First-principles data

compound  symmetry  system  method  remark  result
F1 I1 Pb1  -  isolated sheet, biaxially strained in plane by -0.75%  PBE  -  energy relative to the unstrained cell 0.830 meV/atom; mean in-plane stress, positive in tension -0.443 N/m
O3 Si1 Zn1  Cm  ε_[001] = +2%, uniaxial  PBEsol  -  energy relative to the unstrained cell 1.056 meV/atom; uniaxial stress, positive in tension 1.735 GPa
HfTi2N3  I4/mmm  +2.4% biaxial strain in the (100) plane  SevenNet-0 (machine-learned potential)  -  energy relative to the unstrained cell 15.65 meV/atom; mean in-plane stress, positive in tension 10.18 GPa
ordered InTe$_{0.25}$Se$_{0.375}$S$_{0.375}$  P3m1  +1.6% axial strain along [1$\bar{1}$00] at fixed cross-section  PET-MAD-S 1.6+D3(BJ) (machine-learned potential)  -  energy relative to the unstrained cell 1.506 meV/atom; uniaxial stress, positive in tension 1.012 GPa
ordered Sc$_{0.8}$In$_{0.2}$N  Immm  +0.8% (010) biaxial strain  PET-MAD-S 1.6 (machine-learned potential)  -  energy relative to the unstrained cell 1.836 meV/atom; mean in-plane stress, positive in tension 3.101 GPa
WMoS2Se2  P3m1  +2% uniaxial strain along [11-20], other dimensions held  PET-OMAD-S+D3(BJ) (machine-learned potential)  -  energy relative to the unstrained cell 4.826 meV/atom; uniaxial stress, positive in tension 4.365 GPa
Al1 Ga3 N3 P1  P3m1  +1.5% (0001) biaxial strain  PET-MAD-S 1.6 (machine-learned potential)  -  energy relative to the unstrained cell 4.908 meV/atom; mean in-plane stress, positive in tension 3.905 GPa
MgSn7O8  I4mm  +5.4% shear strain between [100] and [001]  MACE-MPA-0+D3(BJ) (machine-learned potential)  -  energy relative to the unstrained cell 2.848 meV/atom; shear stress 0.807 GPa
ordered Mg$_{0.5}$Zn$_{0.5}$O  P3m1  -2% (0001) biaxial strain  rigid-ion Morse (force field)  -  energy relative to the unstrained cell 5.084 meV/atom; mean in-plane stress, positive in tension -3.579 GPa
Ge1 Hf1 O8 Ti1 Zr1  I$\bar{4}$  +1.5% axial strain along [001] at fixed cross-section  PET-MAD-S 1.6 (machine-learned potential)  -  energy relative to the unstrained cell 2.502 meV/atom; uniaxial stress, positive in tension 4.813 GPa
Ge2 Pb1 Si1  P3m1  +1.5% (0001) biaxial strain  LDA  doubtful: it includes the strain energy of another functional's geometry  energy relative to the unstrained cell 15.75 meV/atom
As2Se3  C2/m  +4.5% biaxial strain in the (100) plane, other dimensions held  MACE-MPA-0+D3(BJ) (machine-learned potential)  -  energy relative to the unstrained cell 20.66 meV/atom; mean in-plane stress, positive in tension 2.707 GPa